Calculated properties

rhombohedral Ca₂O₇SY₄ in R3m, #160 (on the lattice of Ca2In4SO7) was studied in GW (G0W0@r²SCAN), where its calculated band gap equals 5.4 eV.